| Compound | Case | Method | Remark | Transition level below conduction band (+1/-1) [eV] |
|---|---|---|---|---|
| low-density amorphous InGaZnO4 (4.75 g/cm³) with one O atom replaced by Cl | at the oxygen position bound to zinc at 1.95, 2.00 and 2.05 Å and to indium at 2.06 Å before defect formation | DD-PBE0 | a learned potential made the glass; not checked against measurements; one site in one model; includes a lasting rearrangement of the glass | 0.42 |
| F-for-O substitution in amorphous In-Zn oxide with 1 In to every 2 Zn | site: O, original coordination: 4 Zn (1.88, 1.92, 1.94, 2.12 Å) | DFT-r2SCAN | a learned potential made the glass; not checked against measurements; one site in one model; in a larger cell the conduction band may take its electrons | -1.38 |